[r2SCAN+rVV10] monoclinic (P21/c) ZrO2 with Si on 6.25% of the cation sites, clamped to the polar phase's (111) plane at -2% biaxial strain, in its own lowest orientation, one quasi-random Zr30Si2O64 cell (remark: the monoclinic phase is strongly distorted): mean Bader charge of Si = 3.29 e, mean Bader charge of Zr = 2.69 e, mean Bader charge of O = -1.36 e
[r2SCAN+rVV10] Si:HfO2 in the non-polar Pbcn phase, 6.25% Si on cation sites, film constrained in plane to the (001) net of the polar phase, biaxially strained by -3%, own lowest-energy orientation, alloy modeled by one Hf30Si2O64 SQS: mean Bader charge of Si = 3.32 e, mean Bader charge of Hf = 2.73 e, mean Bader charge of O = -1.39 e
[r2SCAN+rVV10] polar orthorhombic Hf0.5Zr0.5O2 (space group 29) with a cation-site Si fraction of 6.25%, (111) film, equibiaxial strain -1%, one SQS realization, cell contents Hf15Zr15Si2O64: mean Bader charge of Si = 3.30 e, mean Bader charge of Hf = 2.73 e, mean Bader charge of Zr = 2.69 e, mean Bader charge of O = -1.37 e